With HSE06 (relaxed in HSE06), we obtain for F on O's site in amorphous InGaZnO4 (cooled at 270 K/ps) (at an O site originally bonded to Ga at 1.83 Å, Zn at 2.02 Å, In at 2.14 Å, In at 2.21 Å) (remark: a learned potential made the glass; not checked against measurements; one site in one model) a reaction energy for filling the oxygen vacancy with ½F<sub>2</sub> (charge state 0 → +1, Fermi level at the CBM, negative if favorable) of -4.08 eV and a reaction energy for filling the oxygen vacancy with ½F<sub>2</sub> (charge state +2 → +1, Fermi level at the CBM, negative if favorable) of -4.51 eV.